HSE06 predicts that rock-salt scandium monoselenide (-0.75% biaxial strain in the (110) plane) has a calculated energy gap of 0.00 eV.

PBEsol+DMFT predicts that ordered Hf₀.₅Ti₀.₅Li (P4mm, tetragonal) (on the lattice of HfTiAg2) has a highest long-lived on-site d-electron moment in the paramagnetic (PM) phase of 0.278 Bohr magnetons, a max. instantaneous d moment of 1.732 Bohr magnetons and a ratio of the quasiparticle effective mass to the band mass of 1.153.

HSE06 predicts that Ca₂Cu₄Te₃Se (Cm, monoclinic) (at 1.5 GPa) has a volume per atom of 22.6 Å3/atom.

SCAN+rVV10 predicts that MgGe₂I₆ (C2/m, monoclinic) has a ΔH_f of -0.85 eV atom⁻¹.

PET-MAD-S 1.6 (machine-learned potential) gives Hg2Zn3S3Se2 (R3m) (remark: without LO-TO splitting) a highest optical phonon frequency at Γ of 309 cm-1.

SevenNet-l3i5+D3(BJ) (machine-learned potential) predicts that LuZn3InO6 (R3m) has a ΔH_f of -1.91 eV atom⁻¹.

r2SCAN predicts that Y₅AlN₆ (Cmmm, orthorhombic) (on the lattice of Sc5AlN6) (remark: doubtful: the gap is so narrow that the bands may be crossed or inverted) has a calculated energy gap of 0.02 eV.

HSE06 gives BaZnGe₃ (I4mm, tetragonal) (remark: without LO-TO splitting) a highest optical phonon frequency at Γ of 201 cm-1.

PBEsol predicts that TlScTe₂ (R3m, rhombohedral) has a ΔH_f of -0.89 eV atom⁻¹.

SevenNet-0 (machine-learned potential) predicts that In4Sb3Se (I-42m) has a bulk modulus B of 33 GPa.

PBEsol gives Mg₂ZnN₂ (C2/m, monoclinic) an electron effective mass of 0.17 m₀.

r2SCAN+D3(BJ)-ATM predicts that Sr2AuBiO6 (C2/m) (+1.6% biaxial strain in the (010) plane) has a direction-averaged optical dielectric constant of 4.953 and an orientationally averaged refractive index in the long-wavelength limit of 2.226.

MACE-MPA-0 (machine-learned potential) gives TaNi2Cu (P4/mmm) (remark: doubtful: the cell is unstable against strain in DFT) a modulus of rigidity (Hill average) of 36.24 GPa, an E_Hill of 102.1 GPa, an elastic tensor component C11 of 191.5 GPa, an elastic tensor component C12 of 186.4 GPa, an elastic tensor component C13 of 170.1 GPa and an elastic tensor component C33 of 237.4 GPa.

PBEsol gives NiAg₅ (Cmmm, orthorhombic) (+1.5% biaxial strain in the (001) plane) a density of states N(E) averaged over approximately E_F ± 0.2 eV of 0.379 states/eV per atom, a strain-induced change in total energy of 1.751 meV/atom and an avg. in-plane stress (+ = tension) of 1.089 GPa.

LDA gives ScBiS (P4/nmm) a volume per atom of 22.6 Å3/atom.

BEEF-vdW predicts that CsMgAs (P4/nmm, tetragonal) (remark: without LO-TO splitting) has a highest optical phonon frequency at Γ of 279 cm-1.